DFT results

InGa2AlP2As2 (Pm) was studied in PBE+D3 (remark: doubtful: it includes the strain energy of another functional's geometry), where its E_mix (ref. Ga₃AlP₂As₂ and In₃AlP₂As₂, both Pm) equals 18.76 meV/atom.